Computed values

Hf3S4Te2 in P-3m1, no. 164 by HSE06 hybrid DFT (remark: doubtful: it includes the strain energy of another functional's geometry) -> energy of formation -1.47 eV/atom
TaRu4CN4 in P3m1, no. 156 by HSE06 hybrid DFT (remark: doubtful: it includes the strain energy of another functional's geometry) -> energy of formation 0.45 eV/atom
Al2O3 in Cmc21, +3% biaxial strain in the (001) plane by DD-r²SCANH -> calculated band gap 8.16 eV; vs lab value: unstrained Al2O3 (α (corundum), R-3c): band gap = 9.0 eV (approximate value)
BaAg2SiS3Se in P1, no. 1 by HSE06 hybrid DFT -> calculated smallest direct gap 2.103 eV
Ga2Se2Te in I41md, no. 109, -1% [001] uniaxial strain by r²SCAN-L -> calculated band gap 1.92 eV
BaRu2BP in I4mm, no. 107 by r2SCAN meta-GGA -> density of states within about 0.2 eV of the Fermi level 0.220 states/eV per atom, Drude plasma energy (mean over directions) 2.676 eV, Drude plasma energy (in the basal plane) 2.938 eV, Drude plasma energy (along c) 2.053 eV, resistivity times mean free path, ρλ (mean over directions) 35.71 10⁻¹⁶ Ω m², resistivity times mean free path, ρλ (in the basal plane) 29.77 10⁻¹⁶ Ω m²
Sr3Bi2Se6 in R-3m, no. 166, -1% [1-100] uniaxial strain by r²SCAN+D3(BJ) -> volume 29.6 Å³/atom
Y2PdAg in P4/mmm, no. 123 by PET-OMat-S (machine-learned potential) -> energy of formation -0.61 eV/atom